[B3LYP-D4/C-PCM with no outer waters] VO2(H3PO4)(H2O)3⁺ (aq), distorted octahedral, singlet, ligand bound by 1 phosphoryl O, protonated at phosphoryl O ×3; ligand, in any protonation state: phosphate: bond length from V to the ligand's phosphoryl O = 1.974 Å, shortest bond length from V to oxo = 1.596 Å, longest bond length from V to oxo = 1.616 Å, shortest V–O(aqua) bond length = 2.065 Å, largest V–Ow bond distance = 2.461 Å